DFT results

crystal	space group	system	theory	remark	ΔH_f [eV per atom]
tetragonal Ag3CoTi4	P4/mmm	-	DFT-HSE06	-	0.0
tetragonal Al3Co2Ta	P4/mmm	-	DFT-HSE06	doubtful: it includes the strain energy of another functional's geometry	-0.4
monoclinic AsIn3NSb	Cm	Cm ordering, 56% unlike pairs	DFT-PBEsol	-	0.1
Pt3Fe4	R3	-	DFT-r2SCAN	-	-0.2
rhombohedral MgSe2Te3Zn4	R3m	-	SevenNet-0 (machine-learned potential)	-	-0.6
cubic Br6Cs2Ta	Fm-3m	-	DFT (LDA)	doubtful: it includes the strain energy of another functional's geometry	-1.6
rhombohedral Cl3H4NSn	R3	-	LAK	-	-0.9
NaVBr6	F-43m	-	DFT-HSE06	-	-0.9
tetragonal Ga2STe	P4/mmm	-	DFT-r2SCAN	-	-0.2
monoclinic K2LaSSbTe3	Pm	-	PET-OMat-S+D3(BJ) (machine-learned potential)	-	-1.1
rhombohedral Al4InN8Sb3	R3m	-	DFT (LDA)	doubtful: it includes the strain energy of another functional's geometry	-0.6
rhombohedral Si5Sn2	R3m	-	DFT-PBEsol	-	0.1
tetragonal Ba2CoNi3P8	P-4m2	-	DFT-r2SCAN	-	-0.7
orthorhombic AsGaInP	Pmm2	-	DFT-r2SCAN	-	-0.4
orthorhombic Ag2Tl	Cmcm	-	OFR2	-	0.1
orthorhombic LaOTe	Cmce	-	MACE-MPA-0 (machine-learned potential)	-	-2.5